Computed values

When the Ta-Mn-Os compound Ta2MnOs (P4/mmm, no. 123) is calculated with PBEsol+SOC, the electronic density of states near the Fermi level (within about 0.2 eV) is 0.761 states/eV per atom, the highest spin magnetic moment among all atomic sites is 0.335 μ_B and the maximum on-site orbital magnetic moment (absolute value) is 0.003 μ_B.